Computed values

crystal & symmetry & system & method & result \\
\hline
CuAsN2 & No. 43 & ordered variant in I-42d & Hartree-Fock & median energy of the optical transitions 16.73 eV \\
CaSiF6 (calcium hexafluorosilicate) & No. 148 & uniaxial [0001] strain of -2% & HSE06+BSE & median energy of the optical transitions 13.37 eV \\
AuBSe2 & No. 122 & - & r²SCAN & median energy of the optical transitions 4.098 eV \\
Sr3MoO6 & C2/m & at 5 GPa & GGA-PBEsol & median energy of the optical transitions 7.524 eV \\
RbScGaF7 & No. 38 & - & GGA-PBEsol & median energy of the optical transitions 12.32 eV \\
SrRu2S6 & No. 162 & - & r²SCAN & median energy of the optical transitions 2.346 eV \\
ordered AlP0.4As0.6 & No. 119 & 4 GPa & mBJ & median energy of the optical transitions 5.352 eV \\
SrMgZnSb2 & No. 36 & - & r²SCAN & median energy of the optical transitions 3.260 eV \\
HfZrGe2O8 & No. 111 & - & TASK & median energy of the optical transitions 10.09 eV \\
ordered Cd0.75Zn0.25S & No. 166 & - & SCAN+rVV10 & median energy of the optical transitions 4.971 eV \\
NiN4H6O4 & No. 12 & 2 GPa & HSE06+BSE & median energy of the optical transitions 7.831 eV \\
SNF & No. 114 & 1 GPa & rev-vdW-DF2 & median energy of the optical transitions 7.721 eV \\
SrAg2SnS3Se & P1 & - & GW (G0W0@r2SCAN) & median energy of the optical transitions 6.055 eV \\
SrTaNO2 & No. 26 & - & GGA-PBEsol & median energy of the optical transitions 5.580 eV \\
NaCdF3 & No. 221 & - & r²SCAN & median energy of the optical transitions 12.14 eV \\
Ca4TeSF4 & No. 65 & uniaxial [010] strain of +2.4% & AM05 & median energy of the optical transitions 5.548 eV \\
Cu2ZnSiSe4 & Pmn21 & - & mBJ & median energy of the optical transitions 5.616 eV \\
K6OSe2 & No. 164 & under +3% shear between [1-100] and [0001] & r²SCAN & median energy of the optical transitions 6.095 eV; energy relative to the unstrained cell 1.088 meV/atom; shear stress 0.398 GPa \\
Ga2SiSe & I-42d & +4.5% shear strain between [100] and [001] & GGA-PBEsol & median energy of the optical transitions 3.338 eV; energy relative to the unstrained cell 6.304 meV/atom; shear stress 1.956 GPa \\
HfS2 (hafnium disulfide) & No. 194 & - & r2SCAN+rVV10 & median energy of the optical transitions 5.533 eV \\
Mg2AsN3 & Cmc21 & +3.38% shear strain between [100] and [001] & HSE06+BSE & median energy of the optical transitions 7.793 eV \\
Al2SSeTe & No. 1 & - & r²SCAN & median energy of the optical transitions 5.946 eV \\
Ta2O5 & C2/m & +1.5% shear strain between [001] and [010] & GGA-PBEsol & median energy of the optical transitions 7.035 eV; energy relative to the unstrained cell 0.261 meV/atom; shear stress 0.309 GPa \\
BeHgZnS3 & Imm2 & - & r²SCAN & median energy of the optical transitions 6.412 eV \\
HfV2WO10 & No. 75 & 5 GPa & r²SCAN & median energy of the optical transitions 5.769 eV \\
Mg2Ga2O5 & No. 194 & using the Mg2In2O5 cell parameters & TASK & median energy of the optical transitions 9.705 eV \\
Y2Ga4ScAlN8 & No. 38 & - & revTPSS & median energy of the optical transitions 5.788 eV \\
MgGa2Te4 & No. 40 & - & GGA-PBEsol & median energy of the optical transitions 3.641 eV; energy relative to the I-42m order 13.84 meV/atom \\
LiSeAsS & No. 8 & -0.5% isotropic strain within the (100) plane & r²SCAN & median energy of the optical transitions 1.309 eV \\
LiZrPtGa & F-43m & - & r²SCAN & median energy of the optical transitions 3.368 eV \\
PbMg2Cl6 & P-31m & - & HSE06+BSE & median energy of the optical transitions 6.881 eV \\
PbS3 & No. 11 & 1.5 GPa & TASK & median energy of the optical transitions 2.337 eV \\